First-principles data

- In₃Y₃Se₂S₄ [P1]: DFT-PBEsol average nearest-neighbor distance around S (CN = 3) 2.713 Å
- Sn₂NbS₆ [C2/m]: r2SCAN+D3(BJ) average nearest-neighbor distance around S (CN = 3) 2.545 Å
- ScSb₃Se₄S₂ [Pm]: HSE06+D3 average nearest-neighbor distance around S (CN = 3) 2.678 Å
- Pt₄Hf₂Se₈Te₃S [P1]: rev-vdW-DF2 average nearest-neighbor distance around S (CN = 3) 2.413 Å
- Ga₅InTeS₅ [Cm]: r2SCAN+D3(BJ) average nearest-neighbor distance around S (CN = 3) 2.372 Å
- SnTiHf₂Te₆S₂ [P2/m]: r2SCAN+D3(BJ) average nearest-neighbor distance around S (CN = 3) 2.492 Å, average nearest-neighbor distance around Te (CN = 3) 2.889 Å
- As9Se2S4 [P-1]: rev-vdW-DF2 average nearest-neighbor distance around S (CN = 3) 2.573 Å
- ZrSnPtSeS5 [Cm]: r2SCAN+rVV10 average nearest-neighbor distance around S (CN = 3) 2.531 Å, average nearest-neighbor distance around Se (CN = 3) 2.570 Å
- RhSb₃Se₆S₂ [C2/m]: r2SCAN+D3(BJ) average nearest-neighbor distance around S (CN = 3) 2.542 Å, average nearest-neighbor distance around Se (CN = 3) 2.681 Å
- Sb₄Te₄Se₃S [P1]: DFT-PBEsol average nearest-neighbor distance around S (CN = 3) 2.676 Å
- La₃Cs₃TeS₅ [Cm]: DFT-HSE06 average nearest-neighbor distance around S (CN = 3) 2.921 Å, average nearest-neighbor distance around Te (CN = 3) 3.244 Å
- PdPtS₄ [C2/m]: r2SCAN+D3(BJ) average nearest-neighbor distance around S (CN = 3) 2.383 Å
- Cd₄Rb₄O₂SeS₃ [P1]: DFT-HSE06 average nearest-neighbor distance around S (CN = 3) 2.612 Å
- Cs4Co2Se3SF2 [Cm]: DFT-HSE06 average nearest-neighbor distance around S (CN = 3) 2.411 Å, average nearest-neighbor distance around Se (CN = 3) 2.477 Å
- Au₂As₂SeS [Pc]: HSE06+D3 average nearest-neighbor distance around S (CN = 3) 2.376 Å, average nearest-neighbor distance around Se (CN = 3) 2.476 Å
- PtSnTe₃S [P1]: rev-vdW-DF2 average nearest-neighbor distance around S (CN = 3) 2.556 Å
- Nb₂FeTeS₅ [Cm]: rVV10 average nearest-neighbor distance around S (CN = 3) 2.486 Å, average nearest-neighbor distance around Te (CN = 3) 2.776 Å
- AgSbS₃ [C2/m]: DFT-r2SCAN average nearest-neighbor distance around S (CN = 3) 2.552 Å
- PtMo₃Se₂S₂Te₄ [Cm]: DFT-r2SCAN average nearest-neighbor distance around S (CN = 3) 2.395 Å, average nearest-neighbor distance around Se (CN = 3) 2.496 Å
- In₄SeS₃ [P1]: r2SCAN+D3(BJ) average nearest-neighbor distance around S (CN = 3) 2.565 Å
- W3S5Te [Cm]: r2SCAN+D3(BJ) average nearest-neighbor distance around S (CN = 3) 2.409 Å
- TaSn₂TiS₈ [P2/m]: r2SCAN+D3(BJ) average nearest-neighbor distance around S (CN = 3) 2.517 Å
- Au₂Tl₂Th₂Se₅S [Amm2]: DFT-PBEsol average nearest-neighbor distance around S (CN = 3) 2.640 Å
- SnTiHfSe₂S₄ [Cm]: HSE06+D3 average nearest-neighbor distance around S (CN = 3) 2.502 Å, average nearest-neighbor distance around Se (CN = 3) 2.656 Å